Simulation summary

Compound	Space group	Theory	Separation of the two highest valence bands in the VBM spin channel [eV]
KCrUO6	P21/c, monoclinic	r2SCAN+U	0.20
Ba3LuRuIrO9	P63mc, hexagonal	DFT-r2SCAN	0.00